Crystal, Symmetry, Method, Result
monoclinic CsC4O2N2H3S, C2/m, r2SCAN with spin–orbit coupling, valence spin splitting 0.00 meV; valence spin splitting coefficient α 0.00 eV Å; conduction spin splitting 0.00 meV; conduction spin splitting coefficient α 0.00 eV Å
rhombohedral Ag2SnGeBr6, R3, r2SCAN with spin–orbit coupling, valence spin splitting 34 meV; valence spin splitting coefficient α 0.43 eV Å; conduction spin splitting 46 meV
orthorhombic LuTeBr, Pmmn, r2SCAN with spin–orbit coupling, valence spin splitting 0.00 meV; valence spin splitting coefficient α 0.00 eV Å; conduction spin splitting 0.00 meV; conduction spin splitting coefficient α 0.00 eV Å
triclinic C12H11IN2O, P-1, r2SCAN with spin–orbit coupling, valence spin splitting 0.00 meV; valence spin splitting coefficient α 0.00 eV Å; conduction spin splitting 0.00 meV; conduction spin splitting coefficient α 0.00 eV Å
Tl2NbO3F, I4mm, r2SCAN with spin–orbit coupling, valence spin splitting 0.00 meV; conduction spin splitting 0.00 meV
monoclinic C17H15NS, P21, r2SCAN with spin–orbit coupling, valence spin splitting 0.00 meV; conduction spin splitting 0.00 meV
monoclinic C7H10N2O6, P21, r2SCAN with spin–orbit coupling, valence spin splitting 0.00 meV; conduction spin splitting 0.00 meV
monoclinic Na(C2H5O2N)(NO3), Cc, r2SCAN with spin–orbit coupling, valence spin splitting 0.00 meV; conduction spin splitting 0.00 meV
triclinic C15H15N5O3Zn, P-1, r2SCAN with spin–orbit coupling, valence spin splitting 0.00 meV; valence spin splitting coefficient α 0.00 eV Å; conduction spin splitting 0.00 meV; conduction spin splitting coefficient α 0.00 eV Å
triclinic Na6P4O10·4H2O, P-1, r2SCAN with spin–orbit coupling, valence spin splitting 0.00 meV; valence spin splitting coefficient α 0.00 eV Å; conduction spin splitting 0.00 meV; conduction spin splitting coefficient α 0.00 eV Å
rutile-type CaBr2, -, r2SCAN with spin–orbit coupling, valence spin splitting 0.00 meV; valence spin splitting coefficient α 0.00 eV Å; conduction spin splitting 0.00 meV; conduction spin splitting coefficient α 0.00 eV Å
K2HfGe2O7, C2/c, r2SCAN with spin–orbit coupling, valence spin splitting 0.00 meV; valence spin splitting coefficient α 0.00 eV Å; conduction spin splitting 0.00 meV; conduction spin splitting coefficient α 0.00 eV Å
orthorhombic LaAlS3, Pna21, r2SCAN with spin–orbit coupling, valence spin splitting 6 meV; conduction spin splitting 3 meV
orthorhombic RbPdPaS3, Cmcm, r2SCAN with spin–orbit coupling, valence spin splitting 0.00 meV; valence spin splitting coefficient α 0.00 eV Å; conduction spin splitting 0.00 meV; conduction spin splitting coefficient α 0.00 eV Å
monoclinic Y3ReO8, P21/c, r2SCAN with spin–orbit coupling, valence spin splitting 0.00 meV; valence spin splitting coefficient α 0.00 eV Å; conduction spin splitting 0.00 meV; conduction spin splitting coefficient α 0.00 eV Å
monoclinic ZnP4, P21/c, r2SCAN with spin–orbit coupling, valence spin splitting 0.00 meV; valence spin splitting coefficient α 0.00 eV Å; conduction spin splitting 0.00 meV; conduction spin splitting coefficient α 0.00 eV Å
triclinic C30H20Cl2, P-1, r2SCAN with spin–orbit coupling, valence spin splitting 0.00 meV; valence spin splitting coefficient α 0.00 eV Å; conduction spin splitting 0.00 meV; conduction spin splitting coefficient α 0.00 eV Å
monoclinic In3SiF7, Cm, r2SCAN with spin–orbit coupling, valence spin splitting 3 meV; conduction spin splitting 2 meV
trigonal CsPa(PO4)2, P-3, r2SCAN with spin–orbit coupling, valence spin splitting 0.00 meV; valence spin splitting coefficient α 0.00 eV Å; conduction spin splitting 0.00 meV; conduction spin splitting coefficient α 0.00 eV Å
trigonal Cs3H2Br, P-3m1, r2SCAN with spin–orbit coupling, valence spin splitting 0.00 meV; valence spin splitting coefficient α 0.00 eV Å; conduction spin splitting 0.00 meV; conduction spin splitting coefficient α 0.00 eV Å
orthorhombic FrTl2F7, Cmmm, r2SCAN with spin–orbit coupling, valence spin splitting 0.00 meV; valence spin splitting coefficient α 0.00 eV Å; conduction spin splitting 0.00 meV; conduction spin splitting coefficient α 0.00 eV Å
orthorhombic Ba2YInSe5, Cmc21, r2SCAN with spin–orbit coupling, valence spin splitting 1 meV; valence spin splitting coefficient α 0.13 eV Å; conduction spin splitting 0.00 meV; conduction spin splitting coefficient α 0.14 eV Å
MgZn4Te5, P3m1, r2SCAN with spin–orbit coupling, valence spin splitting 0.00 meV; conduction spin splitting 0.00 meV; conduction spin splitting coefficient α 0.17 eV Å
tetragonal C2H12N6O8S2Zn, I-42d, r2SCAN with spin–orbit coupling, valence spin splitting 0.00 meV; conduction spin splitting 0.00 meV